ordered Hf₀.₅Zr₀.₅O₂ (#7), S substituting for O, at an O site coordinated by 2 Hf and 2 Zr (mean distance 2.19 Å), magnetic moment 0 μB in charge state +4 and 1 μB in charge state +3, metastable configuration in charge state +3
functional: DD-r²SCAN
remark: it has rearranged away from the named sites; one charge is never the lowest (negative U); the carrier changes its orbital on the way; one vibration describes it poorly; an unsure charge correction; other motions may carry the capture; such barriers missed their lab check, and real ones can be far lower
Eb (Marcus), electron capture, q = +4: 0.04 eV

m-hafnia, interstitial Fe, net spin moment: 2 μB for charge 0, 1 μB for charge -1
functional: DFT (r2SCAN)
remark: from an extrapolated curve; such barriers missed their lab check, and real ones can be far lower
Eb (Marcus), electron capture, q = 0: 0.03 eV

corundum (aluminum oxide), complex of a vacant O site and Ga substituting for Al, net spin moment: 0 μB for charge 0, 1 μB for charge -1
functional: hybrid DFT (HSE06)
remark: the carrier changes its orbital on the way; such barriers missed their lab check, and real ones can be far lower
Eb (Marcus), electron capture, q = 0: 0.06 eV

diamond cubic silicon, complex of Zn at a substitutional site and As at a substitutional site, net spin moment: 1 μB for charge 0, 0 μB for charge -1
functional: DD-r²SCAN
remark: such barriers missed their lab check, and real ones can be far lower
Eb (Marcus), electron capture, q = 0: 1.25 eV
Marcus-theory energy barrier to hole capture, initial charge -1: 0.10 eV

beta-Ga2O3 (C2/m), Na on Ga's site, on the Ga site with 6 O neighbours at a mean 2.00 Å, net spin 1 μB at charge +1 and 0 μB at charge 0
functional: HISS
remark: the host also self-traps holes; such barriers missed their lab check, and real ones can be far lower
Marcus-theory energy barrier to hole capture, initial charge 0: 0.00 eV

monoclinic ZrO2 (P21/c), Pt on Zr's site, net spin 1 μB at charge -3 and 0 μB at charge -4, in a metastable form at charge -3
functional: DD-r²SCAN
remark: it has rearranged away from the named sites; one charge is never the lowest (negative U); the host also self-traps holes; such barriers missed their lab check, and real ones can be far lower
Marcus-theory energy barrier to hole capture, initial charge -4: 1.25 eV

A-type lanthana, C substituting for O, net spin moment: 2 μB for charge +2, 1 μB for charge +1
functional: hybrid DFT (HSE06)
remark: one charge is never the lowest (negative U); such barriers missed their lab check, and real ones can be far lower
Eb (Marcus), electron capture, q = +2: 0.35 eV

4H-SiC (P63mc), B on C's site next to interstitial H, on the quasi-cubic site of C, net spin 1 μB at charge -1 and 0 μB at charge -2
functional: DFT (r2SCAN)
remark: one charge is never the lowest (negative U); the pair isn't bound at some charges; other motions may carry the capture; the carrier moves to other atoms on the way, and a lower barrier may exist; one vibration describes it poorly; from an extrapolated curve; such barriers missed their lab check, and real ones can be far lower
Marcus-theory energy barrier to hole capture, initial charge -2: 0.08 eV

anatase TiO2 (I41/amd), Bi on Ti's site, net spin 1 μB at charge 0 and 0 μB at charge -1
functional: DFT (r2SCAN)
remark: one charge is never the lowest (negative U); the host also self-traps holes; such barriers missed their lab check, and real ones can be far lower
Marcus-theory energy barrier to hole capture, initial charge -1: 0.27 eV

wurtzite GaN (P63mc), S on N's site next to a vacancy of Ga, net spin 2 μB at charge 0 and 1 μB at charge -1
functional: HISS
remark: such barriers missed their lab check, and real ones can be far lower
Eb (Marcus), electron capture, q = 0: 0.70 eV
Marcus-theory energy barrier to hole capture, initial charge -1: 0.56 eV